Simulation summary

## C16H18O2 (P21/c)
r²SCAN+rVV10 results
electrons per atom (filled shells, C 2p): 2.9
band centre from the valence band top (filled shells, C 2p): -4.91 eV
electrons per atom (filled shells, H 1s): 0.7
band centre from the valence band top (filled shells, H 1s): -5.50 eV
electrons per atom (filled shells, O 2p): 4.2
band centre from the valence band top (filled shells, O 2p): -4.66 eV

## RbNaSnF6 (Pbcn)
r2SCAN meta-GGA results
electrons per atom (filled shells, Rb 4p): 6.0
band centre from the valence band top (filled shells, Rb 4p): -6.27 eV
electrons per atom (filled shells, Sn 5s): 0.5
band centre from the valence band top (filled shells, Sn 5s): -4.82 eV
electrons per atom (filled shells, Sn 5p): 0.7
band centre from the valence band top (filled shells, Sn 5p): -2.58 eV